We ran PBEsol on silicon on the arsenic site (site 4 of 4) in GaIn$_6$P$_3$As$_4$ in R3m (1 in 16) (remark: doubtful: the moment doesn't fit the electron count, so bands are partly filled on this k-mesh) and found that its total spin moment m$_s$ of the cell is 0.558 μB and its maximum local spin moment is 0.096 μB.
When intermetallic Sc$_4$NiCu$_2$Ga in R$\bar{3}$m is calculated with r²SCAN, the cell length a is 4.588 Å and the lattice constant c is 22.42 Å.
We ran r2SCAN+D3(BJ)-ATM on zirconium on the aluminum site in intermetallic PdAl$_2$ in Fm$\bar{3}$m (1 in 16) and found that its energy of substitution is 0.75 eV.
When calcium iridium sulfide (Ca$_5$Ir$_3$S$_{12}$) in P$\bar{6}$2m is calculated with PBEsol, the Debye temperature from elastic wave velocities is 257.6 K.
When a (1 1 0) slab of B1 neptunium monoselenide (10.1 Å film) is calculated with LDA, the work function Φ is 3.15 eV.
We ran MS0 on the neutral nickel self-interstitial in palladium nickel aluminum phosphide (Pd$_4$NiAlP) in P4/mmm (28-atom cell, from the pure elements) (remark: doubtful: it includes the strain energy of another functional's geometry) and found that its energy of formation is 1.85 eV.
When a (0 1 0) slab of Cd$_5$S$_2$SeTe$_2$ in Cm (4.3 Å film) is calculated with LDA, the calculated minimum vertical band gap is 2.059 eV.
When a neutral La-on-Y antisite in La5Y3Sb8 in R-3m (32-atom cell, from the pure elements) is calculated with BLYP (remark: doubtful: it includes the strain energy of another functional's geometry), the energy of formation is -0.01 eV.
When a (1 0 0) slab of cadmium mercury sulfide (CdHg$_2$S$_3$) in I$\bar{4}$m2 (4.1 Å film) is calculated with GW (G₀W₀@r2SCAN), the calculated minimum vertical band gap is 3.301 eV.
We ran r²SCAN on a (10$\bar{1}$1) slab of lanthanum yttriate in P6/mmm (12.1 Å film) and found that its ionisation energy is 4.09 eV.
We ran LDA on a neutral vacant calcium site in calcium silver zinc germanide (Ca$_2$AgZn$_4$Ge$_3$) in P$\bar{4}$m2 (30-atom cell) and found that its electronic density of states near the Fermi level (within about 0.4 eV) is 0.303 states/eV per atom.
We ran PBEsol on the neutral point defect v_Ti in TiNbW4N6 in Pmm2 (supercell size: 48 atoms) and found that its electronic density of states near the Fermi level (within about 0.4 eV) is 0.364 states/eV per atom.
When a neutral Mg vacancy (site 2 of 3) in CaMg5Sc4 in P4/mmm (40-atom cell) is calculated with r2SCAN+D3(BJ)-ATM, the electronic density of states near the Fermi level (within about 0.4 eV) is 0.993 states/eV per atom.
When a neutral vacant selenium site in Sb$_2$SeTe$_2$ in P2$_1$/m (40-atom cell) is calculated with r2SCAN+D3(BJ), the mean radial shift ⟨Δr⟩ of the defect's first neighbours (negative if inward) is -0.068 Å and the largest displacement magnitude among host-lattice atoms is 0.317 Å.
We ran B1WC on Ga$_4$Al$_2$AsP$_5$ in P1 and found that its energy at which optical absorption first reaches 10 per micrometre is 3.467 eV, its reflectance at 589 nm is 26.71 %, its refractive index at 589 nm is 3.139, its imaginary refractive index (589 nm) is 0.000, its refractive index at 193 nm is 2.073 and its imaginary refractive index (193 nm) is 3.115.
We ran MS1 on intermetallic Ru$_2$Rh$_2$Co$_5$ in Imm2 and found that its magnetization M is 1.16 μB/atom.